Relaxed structures from a DFT study of these cases:
- C on O's site with added H near the interface of amorphous SiO2 on amorphous InGaZnO4
- C on O's site near the interface of amorphous SiO2 on amorphous InGaZnO4

They can include metastable forms and reference structures, such as a clean host or a free molecule. Learned potentials proposed many of the starting structures, and made any amorphous part.

A periodic cell (CGa20HIn20O149Si35Zn20, charge +2, net moment 1 μB), relaxed in HSE06:
246
Lattice="11 0 0 0 11 0 0 0 26.3236" pbc="T T T"
O 6.872 4.559 0.01
Si 9.319 10.077 0.113
O 4.748 10.306 0.053
O 7.627 9.957 0.203
O 6.714 1.899 0.416
O 9.764 0.537 0.481
Zn 8.853 2.144 0.513
O 1.551 7.491 0.522
O 4.65 3.758 0.578
Zn 0.421 5.814 0.56
Ga 6.277 0.154 0.713
O 2.163 2.489 0.72
O 2.134 10.424 0.818
In 5.374 5.806 0.899
O 9.511 6.046 0.986
O 6.591 7.487 1.137
O 9.994 9.03 1.189
In 8.569 7.604 1.821
Zn 3.024 3.846 1.947
Ga 0.936 8.718 1.895
O 9.093 3.196 2.135
In 1.926 0.99 2.181
O 1.067 4.718 2.176
O 6.051 10.79 2.49
O 4.315 5.412 2.69
Zn 4.603 9.376 2.678
Ga 10.715 3.584 2.831
O 2.728 8.45 2.854
O 0.039 7.46 3.102
O 0.766 10.253 3.113
O 6.025 2.831 3.218
Zn 7.873 2.417 3.34
O 0.501 2.014 3.351
O 3.517 10.925 3.371
O 3.169 2.525 3.456
O 8.168 8.496 3.664
Ga 5.538 4.497 3.79
Zn 0.866 5.865 3.834
Zn 3.668 6.99 3.774
Zn 7.43 10.264 3.813
In 5.046 1.193 4.007
O 7.001 5.602 3.95
O 8.558 0.819 4.203
Ga 2.245 9.825 4.163
O 5.142 8.235 4.261
O 10.367 4.479 4.491
In 10.637 0.572 4.569
Zn 6.846 7.393 4.832
In 9.969 8.068 4.753
O 2.399 6.129 5.008
Ga 2.562 2.143 5.163
In 8.407 4.885 5.318
O 6.232 10.915 5.288
O 1.732 0.515 5.428
O 4.748 4.551 5.461
O 10.527 9.79 5.621
O 7.279 3.136 5.669
O 2.646 8.988 5.724
O 4.26 1.83 5.935
O 8.643 6.893 5.88
Zn 5.087 9.354 5.942
Zn 10.824 3.505 6.246
O 0.197 7.066 6.219
In 7.862 1.17 6.332
O 10.06 1.696 6.339
O 1.835 3.487 6.276
Ga 3.126 4.903 6.284
Ga 1.941 7.497 6.555
Ga 5.64 3.466 6.723
O 6.206 7.944 6.887
O 9.422 4.639 7.234
In 2.084 10.43 7.271
Zn 10.034 10.116 7.397
O 3.208 6.383 7.452
Ga 9.99 6.451 7.478
O 8.17 10.304 7.455
O 4.312 10.094 7.612
Ga 4.533 0.917 7.696
O 6.136 1.803 7.656
O 6.481 4.902 7.735
O 3.937 3.843 7.873
Zn 5.247 6.566 7.906
Ga 7.467 8.692 7.985
O 1.724 8.555 8.232
O 2.779 1.197 8.257
Zn 10.354 1.637 8.389
Ga 2.357 2.958 8.44
O 0.366 10.929 8.415
O 8.473 2.186 8.489
Ga 7.959 4.013 8.553
O 8.764 7.433 8.584
O 0.42 6.065 8.75
O 0.544 3.172 8.802
Ga 6.813 1.516 9.473
In 2.346 6.925 9.456
O 4.606 7.522 9.578
O 5.083 0.659 9.731
Ga 10.824 4.618 9.72
O 6.951 9.049 9.742
Zn 4.794 4.018 9.754
In 4.822 9.562 9.845
O 6.621 3.364 9.921
O 8.967 4.953 9.869
Zn 0.947 9.678 10.015
O 3.098 3.028 10.238
Ga 8.368 6.671 10.265
O 3.635 5.526 10.579
O 2.883 10.132 10.787
O 10.342 10.538 10.781
O 7.721 0.853 10.929
In 3.167 1.139 10.981
In 8.413 9.856 11.016
O 1.454 8.025 11.079
O 0.622 5.057 11.319
O 6.719 6.042 11.289
Ga 4.841 6.738 11.428
O 9.772 2.744 11.475
O 9.187 7.622 11.543
Zn 2.468 4.281 11.584
Ga 10.53 1.076 11.803
In 7.716 2.855 11.828
O 1.27 1.649 11.967
O 4.797 8.55 12.054
O 5.682 2.498 12.264
C 7.213 5.226 12.303
In 0.212 6.988 12.387
H 8.219 5.549 12.584
Zn 10.854 3.91 12.723
In 2.725 9.038 12.782
O 7.592 9.563 12.886
O 3.606 1.103 13.043
O 4.458 5.852 13.127
O 9.884 0.143 13.348
Si 5.102 1.593 13.496
O 2.319 4.352 13.476
O 2.136 7.052 13.488
O 10.201 5.598 13.618
Zn 8.54 7.992 13.563
Ga 5.772 9.268 13.57
O 5.929 0.203 13.695
O 10.446 8.502 13.685
Zn 7.879 0.338 13.793
O 1.341 10.35 13.784
In 5.829 4.345 13.917
In 1.79 1.645 14.037
O 8.213 2.262 13.954
Si 3.012 5.749 13.957
Si 10.789 10.009 14.134
O 10.874 2.674 14.176
O 6.647 7.814 14.406
O 4.065 9.291 14.511
O 5.077 2.626 14.708
Si 9.454 2.642 14.967
Si 9.782 5.561 15.194
O 8.671 6.752 15.384
O 9.113 4.132 15.498
O 6.41 5.354 15.534
O 3.4 5.726 15.52
Si 7.015 6.8 15.635
O 10.309 10.155 15.676
O 2.105 1.972 15.955
O 0.058 5.779 16.128
Si 4.039 9.712 16.108
O 9.62 1.638 16.208
O 5.35 10.625 16.298
O 2.72 10.512 16.547
O 7.847 10.83 16.462
Si 9.442 0.098 16.664
O 4.354 3.773 17.049
Si 3.572 5.165 17.041
O 6.665 7.45 17.059
O 4.225 8.448 17.067
Si 2.45 1.006 17.174
Si 6.47 0.235 17.266
O 6.265 1.832 17.386
O 2.075 5.006 17.648
Si 0.565 5.574 17.647
Si 4.924 2.575 17.947
Si 5.268 7.525 17.887
O 3.759 1.454 18.022
O 4.471 6.133 17.981
O 1.237 0.955 18.229
O 9.885 10.829 18.174
O 0.544 7.05 18.305
O 10.561 4.597 18.461
O 6.444 10.588 18.743
Si 10.887 0.755 19.062
O 10.055 2.123 19.272
O 5.729 8.127 19.321
O 5.325 3.145 19.409
O 2.582 8.152 19.618
Si 10.318 3.634 19.741
Si 1.139 7.427 19.745
Si 5.854 9.646 19.912
O 4.331 10 20.34
O 0.228 0.07 20.47
O 3.106 4.039 20.455
O 0.149 8.439 20.518
O 1.339 6.072 20.589
O 0.635 3.57 20.657
Si 4.688 3.889 20.675
O 9.095 4.168 20.681
O 5.241 5.402 20.871
Si 3.313 8.872 20.878
Si 1.757 4.61 21.097
Si 0.589 9.77 21.342
O 6.718 9.803 21.258
O 2.162 9.64 21.711
O 4.034 7.705 21.759
O 4.968 3.043 22.021
Si 4.988 6.441 22.079
Si 8.814 3.997 22.263
O 7.542 3.054 22.527
O 6.453 6.981 22.453
O 1.891 4.721 22.698
O 10.813 9.85 22.735
Si 6.743 10.391 22.782
O 6.07 0.858 22.87
O 8.884 8.059 22.861
Si 6.111 2.454 22.986
O 10.157 3.456 22.98
O 8.524 5.428 23.03
O 8.318 10.62 23.122
Si 7.839 6.9 23.226
O 4.339 5.591 23.329
Si 9.424 9.493 23.42
O 6.068 9.405 23.848
Si 2.9 5.064 23.891
O 5.786 2.902 24.519
Si 10.561 3.462 24.547
O 2.336 6.337 24.74
O 0.72 2.374 24.826
O 2.959 3.701 24.791
O 7.568 6.935 24.84
O 9.694 9.432 25.007
O 2.968 0.919 25.117
O 2.825 9.085 25.07
O 10.872 4.944 25.169
O 9.119 3.189 25.283
Si 2.234 2.37 25.416
In 8.689 5.273 25.611
In 6.164 8.454 25.608
Si 2.739 7.576 25.697
Si 3.152 10.475 25.878
Si 5.951 3.219 26.088
O 4.291 7.281 26.175

A periodic cell (CGa20HIn20O149Si35Zn20, charge +1), relaxed in HSE06:
246
Lattice="11 0 0 0 11 0 0 0 26.3236" pbc="T T T"
O 6.868 4.531 0.006
Si 9.322 10.061 0.119
O 4.752 10.277 0.066
O 7.629 9.924 0.206
O 6.705 1.866 0.381
O 9.744 0.528 0.474
O 1.542 7.455 0.529
Zn 8.832 2.137 0.599
O 4.643 3.728 0.575
Zn 0.424 5.764 0.604
Ga 6.287 0.131 0.727
O 2.157 2.453 0.727
O 2.134 10.408 0.824
In 5.377 5.772 0.913
O 9.511 6.029 0.973
O 6.569 7.471 1.147
O 10.02 9.01 1.172
In 8.571 7.595 1.779
Ga 0.936 8.667 1.915
Zn 3.007 3.815 1.965
In 1.932 0.957 2.205
O 9.081 3.18 2.204
O 1.071 4.675 2.195
O 6.079 10.739 2.494
O 4.314 5.354 2.682
Zn 4.641 9.321 2.666
O 2.775 8.398 2.824
Ga 10.729 3.531 2.868
O 0.077 7.409 3.12
O 0.782 10.185 3.132
O 6.033 2.743 3.195
O 0.479 1.937 3.346
O 3.154 2.476 3.444
O 3.549 10.875 3.351
Zn 7.902 2.45 3.509
O 8.22 8.52 3.573
Ga 5.559 4.417 3.749
O 7.03 5.506 3.818
Zn 3.695 6.937 3.76
Zn 7.496 10.263 3.802
Zn 0.879 5.814 3.908
In 5.085 1.116 4.019
Ga 2.287 9.768 4.135
O 8.599 0.791 4.25
O 5.176 8.178 4.253
O 10.422 4.44 4.513
In 10.667 0.513 4.645
Zn 6.885 7.337 4.636
In 9.985 8.023 4.763
O 2.483 6.056 5.005
Ga 2.593 2.094 5.165
In 8.458 4.91 5.287
O 6.3 10.848 5.308
O 1.75 0.466 5.409
O 4.804 4.467 5.434
O 7.389 3.118 5.609
O 8.52 6.913 5.698
O 2.657 8.932 5.689
O 10.436 9.741 5.688
O 4.281 1.729 5.896
Zn 5.19 9.292 5.949
O 0.28 6.901 6.161
O 10.097 1.71 6.343
O 1.888 3.444 6.281
Zn 10.866 3.505 6.324
Ga 3.208 4.84 6.306
In 7.946 1.106 6.385
Ga 2.015 7.424 6.514
Ga 5.735 3.465 6.712
O 6.272 7.948 6.952
O 9.47 4.702 7.215
In 2.144 10.394 7.237
O 3.293 6.343 7.446
O 6.206 1.843 7.594
Ga 10.288 6.374 7.635
Zn 10.13 9.669 7.576
O 4.304 10.042 7.56
Ga 4.644 0.868 7.66
O 6.541 4.927 7.677
O 8.215 10.38 7.714
O 3.997 3.793 7.862
Zn 5.29 6.582 7.916
Ga 7.686 8.602 7.87
O 2.894 1.156 8.247
O 9.403 7.891 8.197
O 1.762 8.46 8.186
Zn 10.4 1.511 8.336
O 0.431 10.835 8.349
Ga 2.373 2.898 8.412
O 8.536 2.235 8.518
Ga 8.014 4.079 8.5
O 0.546 3.094 8.744
O 0.566 5.824 8.879
O 5.412 0.448 9.547
Ga 6.964 1.518 9.488
In 2.359 6.87 9.464
O 4.617 7.55 9.595
O 8.925 5.193 9.749
O 7.34 8.407 9.738
Zn 4.793 3.962 9.773
In 4.695 9.557 9.78
O 6.64 3.353 9.886
Ga 10.788 4.38 9.944
Zn 1.048 9.752 9.995
O 3.032 3.063 10.207
Ga 8.134 6.774 10.392
O 3.699 5.54 10.601
O 10.428 10.639 10.697
In 8.562 9.803 10.843
O 2.918 10.285 10.786
O 7.892 0.94 11.026
O 9.973 2.912 11.104
O 1.519 8.105 11.064
In 3.271 1.268 11.183
O 0.646 5.112 11.427
O 6.639 6.045 11.364
Ga 4.854 6.783 11.473
O 9.256 7.619 11.52
Zn 2.51 4.339 11.577
Ga 10.592 1.224 11.677
In 7.982 3.268 11.656
O 5.08 2.119 11.928
O 4.761 8.619 12.047
O 1.327 1.72 12.053
In 0.192 7.083 12.332
C 7.175 5.129 12.379
O 7.512 9.571 12.605
In 2.734 9.146 12.806
H 7.993 5.638 12.891
Zn 7.79 0.533 13.097
Zn 0.299 4.197 13.144
O 9.856 0.25 13.185
O 4.405 5.995 13.188
O 3.478 0.809 13.377
Si 4.958 1.519 13.439
Zn 8.476 8.08 13.447
O 2.281 4.508 13.499
O 2.067 7.19 13.53
Ga 5.776 9.34 13.532
O 10.335 8.577 13.623
O 5.952 0.235 13.675
O 8.182 2.382 13.698
O 10.216 5.752 13.708
O 1.234 10.349 13.794
In 5.862 4.487 13.979
Si 2.973 5.915 13.991
Si 10.65 10.088 14.039
In 1.658 1.478 14.146
O 10.799 2.684 14.13
O 6.736 7.95 14.406
O 5.12 2.696 14.498
O 4.074 9.272 14.547
Si 9.323 2.691 14.828
Si 9.71 5.62 15.246
O 8.995 4.179 15.385
O 6.272 5.546 15.625
O 3.304 5.855 15.563
O 8.637 6.796 15.553
O 10.156 10.251 15.565
Si 6.992 6.942 15.689
O 1.957 2.081 16.012
O 9.384 1.69 16.083
Si 3.984 9.782 16.109
O 0.004 5.694 16.185
O 5.276 10.706 16.318
O 2.664 10.631 16.483
Si 9.322 0.161 16.604
O 7.764 10.781 16.633
O 4.36 3.855 16.98
Si 3.549 5.237 17.043
O 6.571 7.66 17.064
O 4.098 8.564 17.146
Si 2.406 1.099 17.187
Si 6.389 0.286 17.311
O 6.242 1.899 17.36
O 2.072 5.003 17.686
Si 0.549 5.542 17.688
Si 4.912 2.662 17.905
Si 5.182 7.633 17.904
O 3.74 1.554 17.986
O 4.436 6.21 17.988
O 9.935 10.893 18.058
O 1.272 1.014 18.321
O 0.523 7.028 18.329
O 10.558 4.572 18.52
O 6.263 10.708 18.817
Si 10.871 0.761 19.045
O 10.012 2.106 19.302
O 5.307 3.235 19.367
O 5.642 8.195 19.355
O 2.54 8.125 19.686
Si 10.298 3.606 19.788
Si 1.098 7.393 19.78
Si 5.753 9.705 19.963
O 0.162 0.012 20.431
O 4.238 10.021 20.446
O 3.077 4.019 20.464
O 0.089 8.389 20.549
O 1.287 6.028 20.61
O 0.615 3.515 20.704
Si 4.665 3.914 20.665
O 9.081 4.156 20.724
O 5.183 5.434 20.878
Si 3.248 8.859 20.952
Si 1.73 4.573 21.121
Si 0.514 9.742 21.343
O 6.661 9.822 21.283
O 3.987 7.704 21.833
O 2.073 9.609 21.764
O 4.978 3.042 21.986
Si 4.95 6.439 22.116
Si 8.799 3.973 22.303
O 7.532 3.021 22.548
O 6.424 6.958 22.481
O 1.877 4.693 22.717
O 10.726 9.874 22.719
Si 6.678 10.384 22.816
O 6.01 0.853 22.899
O 8.84 8.047 22.872
Si 6.085 2.448 22.99
O 10.137 3.428 23.019
O 8.5 5.406 23.067
O 8.248 10.607 23.173
Si 7.81 6.881 23.256
O 4.322 5.556 23.35
Si 9.365 9.485 23.437
Si 2.881 5.036 23.913
O 6.001 9.383 23.864
O 5.752 2.916 24.509
Si 10.555 3.415 24.585
O 2.318 6.319 24.741
O 0.718 2.324 24.83
O 2.942 3.671 24.803
O 7.551 6.92 24.867
O 9.685 9.413 25.008
O 2.977 0.89 25.119
O 2.825 9.057 25.085
O 10.882 4.897 25.195
O 9.12 3.147 25.331
Si 2.229 2.332 25.43
In 8.688 5.238 25.619
In 6.13 8.438 25.63
Si 2.729 7.547 25.71
Si 3.154 10.45 25.893
Si 5.94 3.195 26.084
O 4.28 7.238 26.176

A periodic cell (CGa20HIn20O149Si35Zn20, charge +1), relaxed in HSE06:
246
Lattice="11 0 0 0 11 0 0 0 26.3236" pbc="T T T"
O 6.865 4.551 0.031
O 4.749 10.301 0.037
Si 9.309 10.064 0.116
O 7.617 9.945 0.189
O 6.696 1.886 0.404
O 9.742 0.529 0.473
O 1.534 7.484 0.528
Zn 8.825 2.135 0.565
O 4.634 3.758 0.574
Zn 0.417 5.795 0.571
Ga 6.272 0.143 0.714
O 2.16 2.478 0.716
O 2.144 10.43 0.812
In 5.365 5.799 0.917
O 9.508 6.027 0.996
O 6.597 7.47 1.14
O 9.978 9.018 1.195
In 8.573 7.581 1.847
Ga 0.921 8.69 1.922
Zn 3.007 3.834 1.954
In 1.929 0.979 2.186
O 9.053 3.175 2.183
O 1.05 4.698 2.176
O 6.053 10.757 2.482
O 4.293 5.395 2.69
Zn 4.597 9.348 2.687
Ga 10.691 3.568 2.84
O 2.703 8.428 2.862
O 0.009 7.435 3.113
O 0.769 10.243 3.095
O 6.003 2.808 3.185
O 0.478 1.992 3.329
O 3.152 2.494 3.441
O 3.523 10.894 3.366
Zn 7.86 2.429 3.46
O 8.165 8.472 3.677
Ga 5.525 4.471 3.778
Zn 0.843 5.837 3.85
Zn 3.643 6.969 3.787
Zn 7.425 10.237 3.82
O 6.99 5.575 3.941
In 5.053 1.163 3.996
O 8.562 0.772 4.219
O 5.132 8.199 4.244
Ga 2.234 9.819 4.175
O 10.355 4.47 4.49
In 10.641 0.55 4.564
Zn 6.832 7.363 4.839
In 9.957 8.036 4.787
O 2.377 6.11 5.015
Ga 2.586 2.126 5.169
In 8.383 4.876 5.342
O 6.216 10.875 5.278
O 1.76 0.491 5.405
O 4.732 4.521 5.442
O 7.3 3.07 5.593
O 10.628 9.749 5.594
O 2.658 8.954 5.719
O 4.296 1.831 5.919
O 8.619 6.879 5.888
Zn 5.075 9.32 5.935
O 1.836 3.47 6.247
Zn 10.834 3.474 6.236
O 10.082 1.662 6.333
Ga 3.123 4.879 6.291
O 0.18 7.041 6.266
In 7.88 1.119 6.356
Ga 1.934 7.473 6.568
Ga 5.625 3.405 6.688
O 6.19 7.9 6.861
O 9.435 4.595 7.209
O 8.231 10.196 7.339
In 2.115 10.403 7.263
Zn 10.092 10.068 7.366
O 3.209 6.359 7.452
Ga 10.003 6.395 7.543
O 6.165 1.765 7.637
O 6.529 4.865 7.603
O 4.321 10.065 7.609
Ga 4.568 0.883 7.717
O 3.944 3.83 7.87
Zn 5.257 6.514 7.894
Ga 7.481 8.628 7.941
O 2.804 1.184 8.19
O 1.743 8.525 8.239
Zn 10.374 1.598 8.398
O 0.399 10.901 8.389
O 8.482 2.119 8.472
Ga 2.382 2.922 8.461
Ga 7.96 3.961 8.495
O 8.723 7.354 8.6
O 0.567 3.133 8.794
O 0.432 5.994 8.785
Ga 6.816 1.498 9.537
In 2.352 6.892 9.468
O 4.637 7.488 9.571
O 5.106 0.638 9.713
O 6.96 9.129 9.654
O 6.604 3.359 9.811
Zn 4.785 3.999 9.795
Ga 10.82 4.533 9.764
O 8.973 4.898 9.806
In 4.832 9.535 9.851
Zn 1.014 9.693 10.031
O 3.109 2.997 10.243
Ga 8.311 6.566 10.299
O 3.626 5.511 10.603
O 10.409 10.57 10.748
O 2.919 10.163 10.789
In 8.484 9.841 10.902
O 7.79 0.879 10.983
In 3.269 1.153 11.108
O 1.478 8.016 11.082
O 6.692 6.006 11.248
O 9.848 2.749 11.353
O 0.604 5.059 11.357
Ga 4.884 6.722 11.433
O 9.188 7.609 11.476
Zn 2.42 4.263 11.566
Ga 10.625 1.11 11.795
In 7.741 3.071 11.754
O 1.345 1.731 12.013
O 5.665 2.37 12.084
O 4.795 8.555 12.051
C 7.256 5.128 12.321
In 0.179 7.015 12.383
Zn 10.644 3.97 12.69
O 7.544 9.574 12.717
H 8.102 5.656 12.756
In 2.732 8.992 12.795
O 4.443 5.908 13.144
O 3.62 1.193 13.175
O 9.917 0.174 13.288
Zn 7.882 0.45 13.358
Si 5.17 1.668 13.455
O 2.395 4.284 13.495
O 2.087 6.99 13.495
Zn 8.491 8.041 13.48
Ga 5.789 9.332 13.554
O 5.96 0.251 13.707
O 10.147 5.65 13.652
O 10.36 8.511 13.652
O 1.339 10.228 13.704
O 8.243 2.303 13.859
In 1.912 2.134 14.047
In 5.964 4.531 13.978
Si 3.022 5.739 13.964
Si 10.794 10.014 14.079
O 10.856 2.782 14.177
O 6.734 7.927 14.44
O 4.096 9.303 14.515
O 5.215 2.762 14.616
Si 9.418 2.662 14.936
Si 9.74 5.571 15.233
O 9.036 4.144 15.492
O 3.367 5.725 15.532
O 8.676 6.769 15.528
O 10.305 10.174 15.62
O 6.31 5.536 15.67
Si 7.035 6.929 15.715
O 2.106 2.125 16.01
O 0.057 5.712 16.137
Si 4.036 9.778 16.093
O 9.581 1.643 16.165
O 5.36 10.661 16.314
O 2.726 10.622 16.481
Si 9.447 0.099 16.629
O 7.862 10.79 16.584
O 4.404 3.817 17.062
Si 3.594 5.194 17.05
O 6.639 7.644 17.101
O 4.153 8.531 17.097
Si 2.472 1.092 17.16
Si 6.479 0.252 17.296
O 6.301 1.86 17.392
O 2.101 5.011 17.675
Si 0.581 5.554 17.653
Si 4.965 2.607 17.949
Si 5.222 7.617 17.896
O 3.795 1.495 18.014
O 4.467 6.199 17.974
O 9.976 10.833 18.119
O 1.291 1.021 18.252
O 0.549 7.04 18.299
O 10.583 4.586 18.487
O 6.366 10.65 18.795
Si 10.928 0.761 19.039
O 10.065 2.108 19.283
O 5.35 3.166 19.422
O 5.65 8.177 19.36
O 2.567 8.161 19.644
Si 1.129 7.421 19.744
Si 10.326 3.616 19.756
Si 5.799 9.691 19.952
O 0.257 0.053 20.442
O 4.284 10.032 20.425
O 3.104 4.03 20.456
O 0.125 8.421 20.518
O 1.333 6.064 20.585
O 0.633 3.558 20.689
Si 4.686 3.892 20.682
O 9.094 4.146 20.69
O 5.224 5.407 20.888
Si 3.285 8.869 20.919
Si 1.757 4.607 21.1
Si 0.561 9.758 21.336
O 6.692 9.822 21.284
O 4.011 7.697 21.791
O 2.118 9.602 21.76
O 4.958 3.04 22.027
Si 4.976 6.442 22.098
Si 8.804 3.981 22.27
O 7.53 3.039 22.53
O 6.444 6.981 22.461
O 1.897 4.733 22.699
O 10.758 9.874 22.71
Si 6.707 10.388 22.813
O 6.04 0.857 22.911
O 8.869 8.053 22.87
Si 6.096 2.454 22.999
O 10.136 3.436 23.001
O 8.512 5.418 23.026
Si 7.83 6.888 23.233
O 8.277 10.611 23.172
O 4.341 5.587 23.352
Si 9.397 9.49 23.431
Si 2.898 5.06 23.902
O 6.027 9.386 23.859
O 5.777 2.925 24.523
Si 10.546 3.444 24.568
O 0.713 2.36 24.829
O 2.948 3.69 24.787
O 2.332 6.328 24.756
O 7.561 6.918 24.846
O 9.701 9.418 25.011
O 2.967 0.913 25.102
O 2.818 9.075 25.073
O 10.863 4.932 25.174
O 9.114 3.173 25.32
Si 2.228 2.357 25.416
In 8.679 5.26 25.628
In 6.156 8.444 25.623
Si 2.729 7.572 25.711
Si 3.153 10.471 25.873
Si 5.939 3.217 26.097
O 4.279 7.278 26.197

A periodic cell (CGa20HIn20O149Si35Zn20, net moment 1 μB), relaxed in HSE06:
246
Lattice="11 0 0 0 11 0 0 0 26.3236" pbc="T T T"
O 4.769 10.317 0.005
Si 9.315 10.076 0.09
O 7.625 9.965 0.176
O 9.758 0.55 0.387
O 6.719 1.895 0.406
O 1.562 7.495 0.521
Zn 8.845 2.149 0.584
O 4.652 3.761 0.559
Zn 0.443 5.807 0.588
Ga 6.277 0.157 0.716
O 2.179 2.498 0.723
O 2.149 10.453 0.812
In 5.4 5.798 0.919
O 9.536 6.05 0.991
O 6.657 7.452 1.115
O 10 9.051 1.169
In 8.627 7.602 1.873
Ga 0.938 8.72 1.917
Zn 2.999 3.875 1.98
In 1.914 1.006 2.199
O 9.052 3.22 2.171
O 1.054 4.73 2.183
O 6.049 10.777 2.475
O 4.32 5.407 2.673
Zn 4.617 9.385 2.736
O 2.726 8.466 2.844
Ga 10.692 3.604 2.85
O 10.979 7.485 3.085
O 0.755 10.254 3.117
O 5.992 2.833 3.185
O 0.438 1.999 3.296
O 3.125 2.534 3.443
O 3.515 10.938 3.351
Zn 7.858 2.494 3.465
O 8.169 8.553 3.648
Ga 5.549 4.503 3.795
Zn 3.666 6.991 3.757
Zn 7.415 10.302 3.849
O 7.012 5.606 3.916
Zn 0.805 5.902 3.896
In 5.039 1.2 4.016
O 8.558 0.839 4.234
Ga 2.241 9.853 4.161
O 5.145 8.211 4.271
O 10.36 4.522 4.48
In 10.64 0.619 4.645
Zn 6.845 7.395 4.846
In 9.957 8.167 4.77
O 2.418 6.132 4.938
Ga 2.565 2.204 5.178
O 6.17 10.889 5.266
O 1.742 0.561 5.392
In 8.414 4.942 5.361
O 4.758 4.575 5.456
O 7.302 3.161 5.579
O 2.635 9.013 5.709
O 10.56 9.84 5.711
O 8.592 6.955 5.811
O 4.264 1.884 5.905
Zn 5.064 9.315 5.978
O 0.193 7.017 6.096
O 10.11 1.862 6.299
O 1.868 3.56 6.259
Zn 10.874 3.655 6.305
Ga 3.151 4.979 6.293
In 7.931 1.252 6.353
Ga 1.894 7.529 6.518
Ga 5.648 3.518 6.732
O 6.236 7.956 6.967
In 2.004 10.488 7.249
O 9.463 4.782 7.251
O 3.013 6.39 7.446
O 8.19 10.513 7.44
Ga 10.018 6.619 7.498
O 6.138 1.845 7.607
Zn 10.054 9.818 7.59
O 4.25 10.159 7.559
Ga 4.509 0.98 7.654
O 6.589 4.899 7.67
O 3.989 3.889 7.902
Ga 7.535 8.857 7.891
O 2.742 1.265 8.164
O 9.223 8.12 8.246
O 1.585 8.627 8.175
Zn 10.365 1.656 8.325
O 8.489 2.231 8.448
Zn 5.695 6.638 8.384
O 0.318 10.982 8.442
Ga 2.389 3.018 8.46
Ga 7.968 4.027 8.586
O 0.56 3.248 8.758
O 0.388 6.16 8.764
Ga 6.816 1.494 9.41
In 2.293 6.986 9.397
O 4.339 7.66 9.508
Ga 10.795 4.69 9.647
O 6.85 9.143 9.593
O 5.03 0.724 9.659
In 4.752 9.636 9.698
Zn 4.825 4.083 9.812
O 8.965 4.953 9.846
O 6.63 3.318 9.947
Zn 0.924 9.672 9.998
O 3.115 3.018 10.257
O 6.295 6.173 10.373
O 3.497 5.56 10.561
O 2.862 10.139 10.747
O 7.669 0.73 10.846
In 8.355 9.688 10.9
O 10.304 10.382 10.854
In 3.166 1.132 11.024
Ga 7.963 5.895 11.133
O 1.394 8.009 11.097
O 0.524 4.979 11.325
Ga 4.782 6.735 11.302
O 9.705 2.534 11.5
Zn 2.37 4.291 11.524
O 9.015 7.351 11.602
Ga 10.556 0.92 11.866
In 7.655 2.646 11.866
O 1.262 1.615 11.991
O 4.74 8.464 12.084
O 5.624 2.33 12.275
In 0.13 6.918 12.344
Zn 10.611 3.829 12.636
C 7.557 4.773 12.697
In 2.698 8.919 12.736
O 7.55 9.481 12.803
O 3.557 1.016 13.109
O 4.525 5.704 13.085
O 9.917 0.028 13.425
O 2.158 6.862 13.406
Si 5.075 1.456 13.529
O 2.427 4.164 13.461
H 8.153 5.153 13.516
Zn 8.502 7.907 13.494
Ga 5.751 9.155 13.549
O 5.916 0.08 13.732
O 10.274 5.498 13.689
O 10.382 8.368 13.714
Zn 7.897 0.177 13.774
O 1.354 10.109 13.763
Si 3.081 5.621 13.904
In 1.901 2.032 14.011
In 5.855 4.197 13.988
O 8.216 2.07 14.059
O 10.858 2.657 14.162
Si 10.822 9.86 14.157
O 6.708 7.738 14.41
O 4.087 9.171 14.546
O 5.05 2.49 14.748
Si 9.475 2.522 15.001
Si 9.805 5.442 15.24
O 3.401 5.616 15.492
O 8.675 6.599 15.476
O 9.129 4.01 15.558
O 6.321 5.322 15.592
Si 7.029 6.723 15.657
O 10.355 10.007 15.719
O 2.099 1.992 15.983
Si 4.057 9.665 16.103
O 9.733 1.526 16.241
O 0.087 5.67 16.167
O 5.379 10.564 16.319
O 2.749 10.501 16.514
O 7.896 10.761 16.495
Si 9.503 10.988 16.673
Si 3.61 5.111 17.022
Si 2.469 0.982 17.148
O 4.399 3.724 17.059
O 6.668 7.44 17.055
O 4.21 8.439 17.127
Si 6.509 0.173 17.268
O 6.302 1.771 17.404
O 2.126 4.957 17.672
Si 0.608 5.501 17.671
Si 4.955 2.514 17.946
Si 5.277 7.496 17.885
O 3.78 1.409 18.016
O 4.493 6.095 17.961
O 1.273 0.897 18.229
O 9.929 10.737 18.2
O 0.562 6.988 18.313
O 10.619 4.525 18.506
O 6.47 10.536 18.754
Si 10.928 0.684 19.059
O 10.094 2.049 19.293
O 5.744 8.072 19.334
O 5.342 3.085 19.417
O 2.595 8.097 19.625
Si 1.154 7.371 19.749
Si 10.355 3.556 19.77
Si 5.869 9.595 19.912
O 4.344 9.95 20.341
O 0.281 0.015 20.475
O 3.12 3.985 20.468
O 0.17 8.383 20.53
O 1.349 6.013 20.586
O 0.658 3.502 20.709
Si 4.703 3.833 20.678
O 9.116 4.088 20.688
O 5.257 5.345 20.872
Si 3.334 8.817 20.878
Si 1.776 4.561 21.116
O 6.728 9.765 21.258
Si 0.617 9.714 21.351
O 2.187 9.576 21.726
O 4.053 7.649 21.754
O 4.98 2.987 22.023
Si 5.014 6.393 22.076
Si 8.827 3.953 22.273
O 6.478 6.944 22.425
O 7.551 3.014 22.535
O 1.917 4.717 22.708
O 10.837 9.805 22.739
O 8.9 8.028 22.832
Si 6.765 10.352 22.781
O 6.087 0.816 22.885
Si 6.122 2.414 23
O 10.16 3.421 23.008
O 8.541 5.402 22.99
O 8.345 10.593 23.089
Si 7.859 6.867 23.21
O 4.37 5.556 23.333
Si 9.435 9.456 23.409
O 6.112 9.348 23.837
Si 2.923 5.06 23.906
O 5.788 2.879 24.517
Si 10.568 3.455 24.578
O 2.373 6.346 24.736
O 0.736 2.372 24.833
O 2.972 3.697 24.793
O 7.591 6.905 24.817
O 9.679 9.39 24.993
O 2.979 0.925 25.102
O 2.835 9.088 25.075
O 10.89 4.946 25.169
O 9.137 3.189 25.328
Si 2.248 2.369 25.429
In 8.702 5.27 25.646
In 6.197 8.445 25.629
Si 2.76 7.583 25.712
Si 3.166 10.485 25.879
Si 5.953 3.213 26.089
O 4.312 7.285 26.188
O 6.877 4.552 26.314
